We ran SCAN on PtTe₂ [P6₃/mmc] (remark: doubtful: it includes the strain energy of another functional's geometry) and found that its energy difference ΔE with respect to the octahedral 1T phase is 311.0 meV per atom.